Calculated properties

compound	functional	remark	thermopower at 300 K [μV/K]
amorphous Ni–Ti–Nb–Zr alloy (59 at.% Ni, 25 at.% Ti, 9 at.% Nb and 7 at.% Zr)	r²SCAN	a learned potential made the glass; not converged	2.7
amorphous Cu–Zr–Al alloy (46 at.% Cu, 46 at.% Zr and 8 at.% Al)	r²SCAN	a learned potential made the glass; not converged	0.5
a-W–Zr–N (62 at.% W, 21 at.% Zr and 17 at.% N)	r²SCAN	a learned potential made the glass; some cells are partly ordered; not converged	-0.5
amorphous W–Cu–P alloy (56 at.% W, 39 at.% Cu and 5 at.% P)	r²SCAN	a learned potential made the glass; some cells are partly ordered; not converged	-0.3
amorphous Zr62B38	r²SCAN	a learned potential made the glass; not converged	-0.5
amorphous nickel-tantalum-boron alloy (50 at.% Ni, 30 at.% Ta and 20 at.% B)	r²SCAN	a learned potential made the glass; not converged	2.0
amorphous Ti–Ca–La–W alloy (58 at.% Ti, 24 at.% Ca, 12 at.% La and 6 at.% W)	r²SCAN	a learned potential made the glass; the alloy has partly unmixed; not converged	0.4
amorphous W–B alloy (74 at.% W and 26 at.% B)	r²SCAN	a learned potential made the glass; not converged	-2.5
amorphous Ni60N22Si9W9	r²SCAN	a learned potential made the glass; not converged	3.0
amorphous Mo–Cu alloy (77 at.% Mo and 23 at.% Cu)	r²SCAN	a learned potential made the glass; some cells are partly ordered; not converged	2.1
amorphous tungsten-silicon-nitrogen (50 at.% W, 20 at.% Si and 30 at.% N)	r²SCAN	a learned potential made the glass; not converged	2.0
amorphous Ta–Ti–B alloy (49 at.% Ta, 34 at.% Ti and 17 at.% B)	r²SCAN	a learned potential made the glass; not converged	4.2
amorphous W67N28P5	r²SCAN	a learned potential made the glass; not converged	-2.1
amorphous Ti–Ta–Cu alloy (55 at.% Ti, 30 at.% Ta and 15 at.% Cu)	r²SCAN	a learned potential made the glass; some cells are partly ordered; not converged	2.9
amorphous Mo–Ni–W alloy (46 at.% Mo, 27 at.% Ni and 27 at.% W)	r²SCAN	a learned potential made the glass; not converged	0.8
a-Mo–Zn–N (57 at.% Mo, 19 at.% Zn and 24 at.% N)	r²SCAN	a learned potential made the glass; not converged	-0.6